## Sn$_{4}$Ag$_{3}$Te$_{8}$ (C2/m, #12)
r2SCAN+rVV10 results
states at Fermi level with spin-orbit coupling: 0.38 per eV per atom

## Ni$_{2}$YbSi$_{2}$ (I4/mmm, #139)
r2SCAN meta-GGA results
states at Fermi level with spin-orbit coupling: 1.44 per eV per atom

## Sn$_{2}$Cu$_{2}$Sc (I4/mmm, #139)
r2SCAN meta-GGA results
states at Fermi level with spin-orbit coupling: 0.27 per eV per atom

## Ba2CuAu3Ge4 (P-4m2)
r2SCAN meta-GGA results
states at Fermi level with spin-orbit coupling: 0.41 per eV per atom

## RhIrPd (Pmmn)
r2SCAN meta-GGA results
states at Fermi level with spin-orbit coupling: 1.40 per eV per atom

## PtNi$_{3}$Ge$_{2}$ (P4mm, #99)
r2SCAN meta-GGA results
states at Fermi level with spin-orbit coupling: 0.22 per eV per atom

## Ca2Sn2Bi3 (C2/m)
r2SCAN+rVV10 results
states at Fermi level with spin-orbit coupling: 0.27 per eV per atom

## Ir$_{3}$Mg (Imm2, #44)
r2SCAN meta-GGA results
states at Fermi level with spin-orbit coupling: 0.47 per eV per atom
cohesive energy with spin-orbit coupling: 5.49 eV/atom

## SnRh$_{4}$ZrMg$_{2}$ (P4/mmm, #123)
r2SCAN meta-GGA results
states at Fermi level with spin-orbit coupling: 0.26 per eV per atom

## Ru$_{5}$W (Amm2, #38)
r2SCAN meta-GGA results
states at Fermi level with spin-orbit coupling: 0.87 per eV per atom
cohesive energy with spin-orbit coupling: 6.35 eV/atom

## LaHf2CuP4 (Cmcm)
r2SCAN meta-GGA results
states at Fermi level with spin-orbit coupling: 0.15 per eV per atom
cohesive energy with spin-orbit coupling: 5.41 eV/atom

## SnInV$_{4}$C$_{2}$ (P$\bar{6}$m2, #187)
r2SCAN meta-GGA results
states at Fermi level with spin-orbit coupling: 0.66 per eV per atom

## ZrPaLiS$_{4}$ (Imma, #74)
r2SCAN meta-GGA results
states at Fermi level with spin-orbit coupling: 0.61 per eV per atom

## CrZrTe4 (P2/m)
r2SCAN+rVV10 results
states at Fermi level with spin-orbit coupling: 0.36 per eV per atom

## PdHf$_{4}$C$_{3}$ (R$\bar{3}$m, #166)
r2SCAN meta-GGA results
states at Fermi level with spin-orbit coupling: 0.37 per eV per atom

## Sn$_{2}$Ti$_{6}$O (P$\bar{3}$m1, #164)
r2SCAN meta-GGA results
states at Fermi level with spin-orbit coupling: 0.75 per eV per atom

## Sn$_{3}$Rh$_{4}$La$_{2}$As (P$\bar{4}$m2, #115)
r2SCAN meta-GGA results
states at Fermi level with spin-orbit coupling: 0.51 per eV per atom

## Y$_{3}$Sb (P4$_{2}$/n, #86)
r2SCAN+rVV10 results
states at Fermi level with spin-orbit coupling: 0.75 per eV per atom

## Mn$_{2}$I$_{5}$Cl (Pm, #6)
r2SCAN+U+rVV10 results
states at Fermi level with spin-orbit coupling: 0.31 per eV per atom

## InPt$_{6}$V (P4/mmm, #123)
r2SCAN meta-GGA results
states at Fermi level with spin-orbit coupling: 0.60 per eV per atom

## In5Sn2 (C2/m)
r2SCAN meta-GGA results
states at Fermi level with spin-orbit coupling: 0.40 per eV per atom

## CsFeNpS3 (Cmcm)
r2SCAN+rVV10 results
states at Fermi level with spin-orbit coupling: 0.11 per eV per atom

## La3Sb2S (Immm)
r2SCAN+rVV10 results
states at Fermi level with spin-orbit coupling: 0.34 per eV per atom

## Ni$_{2}$HfScSb$_{2}$ (I$\bar{4}$2d, #122)
r2SCAN meta-GGA results
states at Fermi level with spin-orbit coupling: 0.38 per eV per atom